Simulation summary

Within r²SCAN molecular dynamics, the recoil ejection of Cu from the surface of pristine copper (100) surface (outermost Cu atom (8 Cu–Cu bonds to the surface) given a recoil energy of 5.133 eV along the outward normal, 1.01 nm² cell, 0 K, single trajectory) (remark: may be off, as the trajectory didn't conserve energy well) is found to have a Cu kinetic energy perpendicular to the surface at 14.52 fs of 4.64 eV, a Cu kinetic energy perpendicular to the surface at 26.84 fs of 3.98 eV, a Cu kinetic energy perpendicular to the surface at 43.21 fs of 3.08 eV, a Cu kinetic energy perpendicular to the surface at 61.96 fs of 2.27 eV, a Cu kinetic energy perpendicular to the surface at 80.26 fs of 1.65 eV and a Cu kinetic energy perpendicular to the surface at 106.56 fs of 1.06 eV.